compound & space group & functional & K$_0$ [GPa] \\
\hline
K2CuP4O12 & P21/c & r2SCAN & 21 \\